When PbAl2HfO6 (P4/mmm) (at 4 GPa) is calculated with PBE, the electron effective mass is 0.52 m₀.

When Ta3NbO10 (Pmm2) (+1.5% uniaxial strain along [001]) is calculated with PBE, the electron effective mass is 0.60 m₀.

We ran r2SCAN+rVV10 on a two-dimensional crystal of MnBiSbTe4 (+1.2% biaxial strain in its plane) and found that its electron effective mass is 0.12 m₀.

When Rb2HgF4 (I4/mmm) (at 2 GPa) is calculated with PBE+D4, the electron effective mass is 0.72 m₀.

We ran PBE on K2SnCl6 (potassium chlorostannate) (Fm-3m) and found that its electron effective mass is 0.39 m₀.

We ran r2SCAN on AlGa3P4 (P-43m) (-2.4% biaxial strain in the (001) plane) and found that its electron effective mass is 0.32 m₀.

When alpha-LiH2N (I-4) (-4.5% biaxial strain in the (110) plane, other dimensions held) is calculated with r2SCAN, the electron effective mass is 0.56 m₀.

When ReLi2Cl6 (R-3) is calculated with PBEsol (remark: not the ground state; doubtful), the electron effective mass is 1.98 m₀.

We ran PBEsol on ZrSiO4 (zirconium(IV) silicate) (Ima2) (at 3 GPa) and found that its electron effective mass is 1.17 m₀.

When GaAlN2 (P3m1) (-1.6% biaxial strain in the (0001) plane) is calculated with r2SCAN, the electron effective mass is 0.28 m₀.

We ran PBE on Al6P5As (P3m1) (at 2 GPa) and found that its electron effective mass is 0.32 m₀.

We ran LDA on KNaMg2As2 (P4mm) and found that its electron effective mass is 0.11 m₀.

When pyrochlore La2Ti2O7 (Fd-3m) (+2% biaxial strain in the (001) plane) is calculated with r2SCAN, the electron effective mass is 0.95 m₀.

When MgZnSn4O10 (Amm2) (-1% biaxial strain in the (001) plane) is calculated with PBEsol, the electron effective mass is 0.24 m₀.

When CdSn2ZnO4 (Imm2) is calculated with r2SCAN+D3(BJ), the electron effective mass is 2.47 m₀.

When Li2TaNbO6 (C2) is calculated with PW91, the electron effective mass is 1.83 m₀.